Computed values

crystal  symmetry  system  method  remark  equilibrium Ea for Sc-vacancy-assisted diffusion from the ground-state site, Sc-rich [eV]  activation energy for Sc-vacancy-mediated diffusion at equilibrium under Al-rich conditions, referenced to the most stable site [eV]
ScAl  Pm-3m  dissolved Si, rich limits set by the pure elements or spontaneous vacancies, ignoring other compounds  r²SCAN  this method missed its lab check; may not be converged with the cell's size; this route is in doubt  4.63  1.68